The reaction O-H* + HfCl4 → O-HfCl3* + HCl (first ligand exchange) on α-cristobalite SiO2(101) with 2.4 OSiMe3 and 2.4 OH per nm² (surface supercell of 1.63 nm²) was studied in RPBE//r2SCAN+rVV10 (remark: not checked against measurements), where its adsorption energy before reaction (negative if bound) equals 1.27 eV, its reaction energy (from the separated reactants to the separated products) equals 1.40 eV, its reaction energy (from the separated reactants to the adsorbed products, before desorption) equals 1.75 eV and its desorption energy of the gaseous product equals -0.35 eV.

The reaction SiCl4(g) → SiCl3* + Cl* (dissociative adsorption) at two neighbouring top atoms (bare Si and bare Si) on H-terminated Si(111) except at the reaction site (surface supercell of 1.15 nm²) was studied in RPBE//r2SCAN+rVV10 (remark: not checked against measurements), where its adsorption energy before reaction (negative if bound) equals 0.20 eV and its reaction energy (from the separated reactants to the product) equals -1.66 eV.